Computed values

1. amorphous InGaZnO<sub>4</sub> with 6.9 OH groups/nm², surface Ga atom (bonded to 3 O, and to F of the adsorbate; 1.5 Å below the adsorbate-free surface's top heavy atom) beside reacted NF3 (split into FNO (with O from the slab, with no bond to the surface), F (on Ga and Zn) and F (on Ga)), adsorbed at an areal density of 0.86/nm²: HSE06 ΔSCF on r2SCAN+rVV10 geometries (remark: its lab check passed, but had no case like this; one small patch, and a learned potential made the glass; the surface is metastable, as it has a lower form; other products may be lower) Ga 2p3/2 BE shift from the substrate signal 0.82 eV
2. α-cristobalite SiO2(101) with 4.9 single silanols per nm², Si atom (in Cl4Si2; bonded to 3 Cl and Si) of the adsorbed product of the step O-Si(SiCl3)Cl2* + H → O-Si(SiCl3)Cl* + HCl (earlier: Si2Cl6 binds at O-H and loses Cl as HCl; SiCl3 = trichlorosilyl), coverage 0.61 per nm²: r2SCAN on r2SCAN+rVV10 geometries (remark: the product may have lower forms) Bader charge on Si in the ground state 2.06 e, QTAIM charge of Si in the presence of the core hole, including the hole's charge 1.38 e, adsorbate Bader electron gain in the core-hole state (overstates charge transfer) 0.10
3. NF<sub>3</sub> on the fluorinated (001) surface of monoclinic HfO<sub>2</sub> carrying 7.6 bridging F atoms per nm², coverage 0.95 per nm², reacted: split into NO (with O from the surface, unbound) and 3 × F (on Hf), 3 F-N bonds opened: ωB97M-V//r2SCAN+rVV10 (remark: not checked against measurements; one of several forms of this termination; the surface is metastable, as it has a lower form; other products may be lower) reactive chemisorption energy, gas-phase reference (negative = exothermic) -4.86 eV